First-principles data

We ran r2SCAN on CrPtZn2 (Fm-3m) and found that its avg. Bader charge (Cr) is 0.79 e, its avg. Bader charge (Pt) is -1.34 e and its avg. Bader charge (Zn) is 0.28 e. When Ca9CdO10 (C2/m) is calculated with r2SCAN, the avg. Bader charge (Ca) is 1.53 e, the avg. Bader charge (Cd) is 1.16 e and the avg. Bader charge (O) is -1.49 e. When CrRh3 (P63/mmc) is calculated with r2SCAN, the avg. Bader charge (Cr) is 1.01 e and the avg. Bader charge (Rh) is -0.34 e. We ran r²SCAN+rVV10 on Rb2NaAlSb2 (Ibam) and found that its avg. Bader charge (Rb) is 0.73 e, its avg. Bader charge (Na) is 0.79 e, its avg. Bader charge (Al) is 1.60 e and its avg. Bader charge (Sb) is -1.92 e.